Within PBEsol, wurtzite Al0.67Sc0.33N with Y on 8.33% of the cation sites ((0001) film at 0% biaxial strain, one quasi-random Al28Sc16Y4N48 cell) (remark: not checked against measurements) is found to have a lattice parameter a of 3.333 Å and a c of 4.990 Å.

Within r²SCAN on HSE06 geometries, Zn_Si-Zn_Si in Si (charge +1, spin 1/2, about C2h symmetry, nucleus: Si with 3 Si at 2.33 to 2.36 Å and 1 Zn at 2.41 Å, 4.05 Å from the atom with the most spin, mean of 4 alike) (remark: probably depends on the cell's size; sensitive to the k-mesh; rough, as it's sensitive to the k-mesh; the isotropic part lacks core polarization) is found to have an isotropic part of the ²⁹Si hyperfine tensor of -7.14 MHz and an axial spin-dipolar term b of the ²⁹Si A-tensor (A∥ = a_iso + 2b) of -4.13 MHz.

the decomposition step of surface-bound cyclic C(CH₂CH₃)(O)CHCHCHCH to cyclic C(CH₂CH₃)(O)CCHCHCH plus adsorbed H on Ru(101̄5) was studied in optB88-vdW//rev-vdW-DF2 (remark: the same calculation in rev-vdW-DF2 missed its lab check), where its reaction barrier measured from the adsorbed reactant equals 0.65 eV.

Within optB88-vdW//r²SCAN+rVV10, the reaction Mo(PhEt)2 → Mo(PhEt)* + PhEt* (Mo(PhEt)2 = bis(ethylbenzene)molybdenum) at a full inhibitor layer of aniline (bound by aniline → C6H6N* + ½ H2; 4.5 per nm²) on pristine (100) surface of TiN (1.78 nm² cell) (remark: not checked against measurements; a surface atom is drawn up, over an unknown barrier; from a constrained structure, not a true saddle; its electronic state is in doubt) is found to have an activation barrier relative to the adsorbed state of 5.58 eV.

N2 adsorbed on Si-terminated NiSi2(111) was studied in rev-vdW-DF2 (remark: this method missed its lab check on binding energies), where its G_ads (harmonic), 10 Pa, 200 °C equals 0.77 eV, its G_ads (harmonic), 10 Pa, 300 °C equals 0.94 eV and its G_ads (harmonic), 10 Pa, 400 °C equals 1.11 eV.

Within transition-state theory on r²SCAN+rVV10, the reaction Si-O + H2O → Si-OH + H-O of one molecule with one Si-O bond in MgSiO₃ with an amorphous structure (at one 1.55 Å bond picked for a low transition state, with the attacked Si bonded to 4 O, and the leaving O to 1 Si and 1 Mg at an angle of 151° to the bond) (remark: not checked against measurements; a learned potential made the glass; other bonds change too; the search is unsure in glasses with a metal; includes the molecule's move from another atom, where it may react more easily; rough, as the saddle's unstable mode wasn't resolved; the attacked bond doesn't fully break; no tunnelling or back reaction) is found to have a lg k at 400 °C (rate constant k in s⁻¹, reactant molecule already beside the bond) of 9.7 and a lg k at 900 °C (rate constant k in s⁻¹, reactant molecule already beside the bond) of 11.3.

Within LDA, m-ZrO₂ (space group P21/c) with substitutional Y at 12.5% and Ce at 6.25% of cation sites plus charge-compensating vacancies at 3.12% of O sites (stress-free, one quasi-random Zr26Y4Ce2O62 cell) (remark: not checked against measurements) is found to have a mean optical dielectric constant of 5.21.

Mn segregated at the fcc Rh Σ5 (310)[001] symmetric tilt GB (1.09 solute atoms per nm²) was studied in PBEsol (remark: the same calculation in r2SCAN missed its lab check; the functionals disagree on the sign), where its min. E_seg, E(most stable segregation site) − E(most stable site in bulk Rh) equals 0.07 eV.

Within r²SCAN+rVV10 on rescaled rev-vdW-DF2 geometries, the Si-terminated NbSi₂(101̄2) slab with Zn substituted at one Si site 0.4 Å below the surface (remark: the same calculation in rev-vdW-DF2 missed its lab check on pure metals) is found to have a Zn-for-Si substitution energy vs. solid zinc and silicon of 0.84 eV and a segregation energy ΔE_seg referenced to a like site 4.1 Å beneath the surface (negative values favour this site) of -0.31 eV.

Within transition-state theory on optB88-vdW//r²SCAN+rVV10 (no better than guessing on published processes), the initial uptake of MoOCl4 after the inhibitor butanal (100 Pa; a layer with a one-molecule gap in each cell wherever it stays) on bare Mo(110) versus amorphous SiO2 with 4.1 OH per nm² (precursor at 10 Pa) (remark: r2SCAN+rVV10 missed its lab check on sticking probabilities; first steps on ideal surfaces, not a film's selectivity; one patch of a glass that a learned potential made; the slab has a lower form; this approach missed its lab check on selectivity; uptake on Mo(110) is rough) is found to have a lg of the substrate-to-substrate uptake rate ratio, Mo(110) divided by SiO₂, T = 250 °C of 0.4.

NO adsorbate on hydroxylated rutile SnO₂(110) with surface densities of 4.7 nm⁻² terminal OH and 4.7 nm⁻² bridging OH (coverage 0.78 per nm², intact) was studied in HSE06-D3//r²SCAN+rVV10 (remark: not checked against measurements; the gap nearly closes, so it's sensitive to the cell and method; depends on the slab's thickness), where its energy of adsorption, negative when adsorption is favorable equals -0.18 eV.

Within ωB97M-V/C-PCM//B3LYP-D4 with no outer waters and a literature proton hydration energy, the solution-phase equilibrium [Sn(H₂PO₄)(H₂O)₄]⁺ ⇄ [Sn(HPO₄)(H₂O)₃] + H⁺ + H₂O (solvent: water) (ligand, in any protonation state: phosphate) (remark: the same calculation in ωB97M-V/SMD missed its lab check) is found to have a pK_a at 25 °C of -0.7.